compound; symmetry; system; method; remark; result
Cd5Sn3Se8; R-3m, #166; -; GGA-PBEsol; -; "N(E) within ~0.4 eV of E_F 0.152 states/eV per atom; shear modulus (VRH average) 26.10 GPa; E_VRH 69.06 GPa; elastic constant C11 99.67 GPa; elastic constant C12 46.73 GPa; elastic constant C13 50.53 GPa"
AcHgO6I; P312, #149; +3% equibiaxial strain in (0001); r2SCAN+D3(BJ); without LO-TO splitting; highest Γ-point phonon frequency 694 cm⁻¹
Nb2OsNiSn2; I-42d, #122; -; PBEsol+DMFT; -; "max. long-lived d moment (PM state) 0.047 μB; max. d-shell μ_inst 1.727 μB"
V5Mo3; Cmmm; -; r²SCAN; -; intrinsic resistivity at 300 K 14.2 μΩ cm
Sc3PtGa3Si2; P-62m; -; r²SCAN; -; N(E) within ~0.2 eV of E_F 0.410 states/eV per atom
Mg2Pb5S4Se3; R3m, #160; -; BEEF-vdW; -; calculated minimum direct band gap 0.739 eV
TiSi2C3; P3m1, #156; pressure: 20 GPa; GLLB-SC; -; calculated minimum direct band gap 2.281 eV
La2Rh4NiPdB2; I4/mmm, #139; uniaxial strain ∥ [001]: -3%; r²SCAN; -; mean ε_trans 0.840 %
K3LuTa2O8; P-3m1, #164; using the K3LuV2O8 cell parameters; GGA-PBEsol; -; "lowest zone-center optical phonon frequency (negative if imaginary) -56.69 cm⁻¹; orientationally averaged electronic relative permittivity ε_r,∞ 3.392; mean long-wavelength refractive index 1.842; extraordinary minus ordinary refractive index 0.062"
Mg2CdZn2O5; Imm2, #44; -; r²SCAN; -; cell volume per atom 12.6 Å3/atom
LiLa2C3O9F; P-6m2; -; EV93; doubtful; m_h* (harmonic average over directions) 2.064 m₀
Pb4S2SeTe; P4mm, #99; uniaxial strain ∥ [100]: +4.5%; HSE; -; "length of lattice vector c 12.47 Å; theoretical density 7.532 g cm⁻³; mean nearest-neighbour (NN) spacing 2.903 Å; minimum distance from S to its nearest neighbors 2.791 Å; longest S bond length in the first coordination shell 3.142 Å; mean ε_trans -1.478 %"
K2TlGaSe6; Cm, #8; -; r²SCAN; -; "theoretical density 4.635 g cm⁻³; mean nearest-neighbour (NN) spacing 2.711 Å; cell length a 10.35 Å; b lattice parameter 7.575 Å; length of lattice vector c 7.591 Å; β angle of the conventional unit cell 95.70 °"
La2SeSHF; P3m1; 1 + 1 superlattice; DFT-LDA; -; electron effective mass m* 0.41 m₀
TaRuNiCu; I-4m2, #119; -; optB88-vdW; -; cell volume per atom 13.7 Å3/atom
Mg2ZnC3N6; C2/m; -; GGA-PBEsol; -; "orientationally averaged electronic relative permittivity ε_r,∞ 3.899; mean long-wavelength refractive index 1.975"
Ti3VC2; R-3m; -; GGA-PBEsol; -; cell volume per atom 12.2 Å3/atom
ZrTiSe2Te2; P3m1, #156; uniaxial strain ∥ [11-20]: -0.5%; HSE06+D3(BJ); -; cell volume per atom 24.1 Å3/atom
Ag2CdI4; P-42m; -; LDA (VWN); -; calculated minimum direct band gap 1.498 eV
ordered Hf0.25Ti0.75O2; C222, #21; -; GGA-PBEsol; without LO-TO splitting; highest Γ-point phonon frequency 828 cm⁻¹
Ba8Ni3Pt; R-3m, #166; -; HSE; -; calculated bandgap energy 0.00 eV
Zn2Ga3AlO8; R-3m; +1.5% biaxial strain in the (0001) plane; r²SCAN; -; "lowest zone-center optical phonon frequency (negative if imaginary) 137.5 cm⁻¹; orientationally averaged electronic relative permittivity ε_r,∞ 3.724; mean long-wavelength refractive index 1.930; extraordinary minus ordinary refractive index -0.038"
LiScRhP; F-43m, #216; -; MS2; -; calculated bandgap energy 0.84 eV
Cu3Zn5; Cmmm; -; GGA-PBEsol; -; N(E) within ~0.2 eV of E_F 0.240 states/eV per atom